Simulation summary

When L12 ZrIr3 [No. 221] is calculated with GGA-PBEsol, the compression modulus is 298 GPa.

When GaAl3AsSb3 [No. 38] is calculated with HSE, the V/N is 27.7 A^3/atom.

When BaCuBSe3 [C2/m] is calculated with r²SCAN, the formation enthalpy is -0.89 eV atom⁻¹.

We ran HSE on TiSi3C4 [No. 115] (at 16 GPa) and found that its theoretical band gap is 1.84 eV.

We ran GGA-PBEsol on Zn2Sn2PAs3 [C2] and found that its ΘD (elastic) is 290.5 K.

When zirconium gallium nitride (Zr4GaN3) [No. 221] is calculated with LDA, the formation enthalpy is -1.32 eV atom⁻¹.

When the V-Sn compound V2Sn [No. 139] (ε_biax = -1% in the (100) plane) is calculated with HSE, the theoretical band gap is 0.00 eV.

We ran r²SCAN on titanium niobium ruthenium nitride (TiNb2RuN2) [No. 44] and found that its λep is 0.416 and its mean free path of electrons at 300 K is 3.444 nm.